Simulation summary

| crystal | space group | case | theory | remark | result |
|---|---|---|---|---|---|
| OH* on Al/Rh-terminated RhAl(110) precovered with 8.9 O*/nm² | - | 1.01 nm² cell | rev-vdW-DF2 | this method missed its lab check on clean surfaces; the surface itself rearranges; may include a further rebuilding of the surface | formation energy (against H2O(g) and H2(g)) -0.99 eV; change in adsorption energy from the clean surface (positive if weaker) -0.31 eV |
| gaseous SiMe3(vinyl) | - | name: vinyltrimethylsilane | binary-encounter-Bethe (BEB) theory on G0W0 levels//ωB97X-D3(BJ) | not checked against measurements | total electron-impact ionization cross section at 70 eV 18.5 Å²; total electron-impact ionization cross section at 100 eV 17.7 Å²; total electron-impact ionization cross section at 200 eV 13.7 Å²; total electron-impact ionization cross section at 500 eV 7.84 Å²; total electron-impact ionization cross section at 1000 eV 4.71 Å² |
| slab model of the orthorhombic Pca21 ZrO2 (011) surface (free-standing, 8 cation layers) | - | polar axis c, with 3 × (O replaced by NH) on each face per 38 Å² cell | r2SCAN+rVV10 | not checked against measurements; sensitive to the arrangement of H | vacuum level at the polarization's positive face minus that at its negative face -0.45 eV |
| hydroxylated m-HfO2(001) (7.6 bridging OH nm⁻²) | - | reaction O-H* + O-SiH2(NEt2)* → (O)2SiH2* + HNEt2 (later ligand exchange; following O-H* + SiH2(NEt2)2 → O-SiH2(NEt2)* + HNEt2; the grafted Si is bonded to one O of the surface), 1.06 nm² cell | transition-state theory on r2SCAN+rVV10 | this method missed its lab check on barriers | log10 of the rate constant of crossing the barrier in s⁻¹ (100 °C) 0.5; log10 of the rate constant of crossing the barrier in s⁻¹ (200 °C) 3.0; log10 of the rate constant of crossing the barrier in s⁻¹ (300 °C) 4.7; log10 of the rate constant of crossing the barrier in s⁻¹ (400 °C) 5.9 |
| CuAu-I ordered In0.5Ga0.5As | - | Te–vacancy complex (Te_As–Va_As), In and Ga in alternate (001) planes (the real alloy is mostly random), charge 0, atom: In with 1 Ga at 2.71 Å, 2 As at 2.80 to 2.82 Å, 1 In at 2.94 Å and 1 Te at 3.43 Å, part of the defect | PBEsol ΔSCF on r2SCAN geometries | such values missed their lab check, which had only other elements; one k-point can split like atoms by about 0.3 eV | core-level In 3d binding-energy shift (relative to the perfect crystal) -0.18 eV |
| zinc-blende AlAs | - | vacancy–H complex (Va_As–H_i), charge +2, atom: Al with 1 H at 1.66 Å and 3 As at 2.46 to 2.47 Å, 1.7 Å from the defect | PBEsol ΔSCF on r2SCAN geometries | such values missed their lab check, which had only other elements; one k-point can split like atoms by about 0.3 eV | core-level Al 2p binding-energy shift (relative to the perfect crystal) 0.43 eV |
| alpha-cristobalite SiO2 (101) surface carrying 4.9 × 10¹⁴ single silanols/cm² | - | band of the bend of OH bonded to Si (mixed with the Si-O stretch of OH bonded to Si; the higher in wavenumber of 2 such; one mode per cell) at the reacting site before the step O-HfCl3* + HCOOH → O-HfCl2(O2CH)* + HCl (earlier: HfCl4 binds at O-H and loses Cl as HCl), 1.6 nm² cell | r2SCAN+rVV10 | - | share of the named motion in the band 57 % |
| cubic Y2O3 | - | substitutional Cu impurity at the Y site (Cu_Y), charge -1, spin 1/2, on the Y site with 6 O at a mean 2.28 Å, about C1 symmetry, nucleus: Y with 6 O at 2.24 to 2.37 Å, 3.33 Å from the atom with the most spin | HSE06 hybrid DFT | hardly checked against measurements for such a metal; the isotropic part lacks core polarization | principal ⁸⁹Y hyperfine value (smallest in size) 0.74 MHz; principal ⁸⁹Y hyperfine value (middle in size) 1.13 MHz; principal ⁸⁹Y hyperfine value (largest in size) 1.37 MHz |
| NiSi2 | Fm-3m | Pt diffusing interstitially | RPBE on r2SCAN geometries | not checked against measurements | migration barrier (in all three dimensions) 2.10 eV; solution energy at the highest saddle (against bulk Pt) 2.84 eV |
| In-Zn-O in the amorphous phase (In:Zn at. ratio 1:5) | - | O atom (of a hydroxyl; neighbours Zn at 2.07 Å (which has 4 O), In at 2.15 Å (5 O), In at 2.35 Å (6 O); H at 0.995 Å; 0.99 Å from the defect) at an O vacancy holding two H (charge +2; as one H on metal and a hydroxyl; the missing O was bonded to 2 In and 2 Zn; nearest metals Zn at 1.8 Å, In at 2.4 Å, In at 2.4 Å, Zn at 2.8 Å and Zn at 3.6 Å) | r2SCAN meta-GGA | such values missed their lab check; a learned potential made the glass | quadrupole coupling C_Q of ¹⁷O -4.49 MHz; field-gradient asymmetry η 0.71 |
| amorphous InGaZnO4 surface with 6.9 OH groups per nm² | - | band of the Si-H stretch of SiH2 bonded to N and O (the higher in wavenumber of 2 such; one mode per cell) at the reacting site before the step O-SiH2(NEt2)* + H2O → O-SiH2(OH)* + HNEt2 (earlier: SiH2(NEt2)2 binds at O-H and loses NEt2 as HNEt2), 1.2 nm² cell | DFT (PBEsol) | such values missed their lab check in r2SCAN+rVV10; one small patch, and a learned potential made the glass | harmonic wavenumber 2134 cm-1 |
| an extra Bi atom in hydrogenated amorphous silicon nitride (SiN:H) with 20% H | - | mean over cells' lowest sites | PBEsol on r2SCAN geometries | not checked against measurements; the glass is a bond-switching model; the guest binds to a flaw of the glass in some cells | transition level above valence band (+3/+2) 0.43 eV; transition level above valence band (+2/+1) 0.77 eV |
| RuOF4·CH3CH(CH3)OH reactant complex preceding gas-phase protolysis to RuO(CH3CH(CH3)O)F3 + HF | - | singlet | PBE0-D3(BJ)//ωB97X-D3(BJ) | not checked against measurements | enthalpy at 298 K relative to the separated reactants -56.2 kJ/mol |
| short-circuited RuAl(110)/wurtzite AlN(0001)/RuAl(110) capacitor | - | 8 cation planes thick, CsCl-type RuAl strained to fit the film, abrupt single-domain model, polarized from bottom to top, with one N vacancy in the outermost layer at the bottom interface, one per 83 Å², neutral cell, planes counted from the interface that the polarization points away from | r2SCAN+rVV10 | not checked against measurements; the electrode is strained by up to 6.2%; an electrode reconstructed | density of states at the Fermi level in cation plane 7 0.0061 per eV per cation; density of states at the Fermi level in cation plane 8 0.016 per eV per cation |
| perovskite SrZrO3 with 2 substitutional Nb_Zr and 1 V_Sr in 8 formula units | - | lowest arrangement found, stress-free, space group P1 | r2SCAN+rVV10 | not checked against measurements | mean bond length of Sr 2.696 Å; shortest bond of Sr 2.500 Å; effective coordination number of Sr 8.7; largest displacement of Sr from its ideal site 0.18 Å; mean bond length of Zr 2.089 Å; shortest bond of Zr 2.036 Å |
| In in place of one Zr atom 4.3 Å below the Si-terminated ZrSi2(021) surface | - | axes c < a < b | rev-vdW-DF2 | - | height of In above the clean surface's top atoms -4.28 Å; displacement of In from the lattice site 0.33 Å; distance from In to the nearest Si 2.71 Å; Bader charge of In 0.51 e; largest displacement of a host atom 0.23 Å |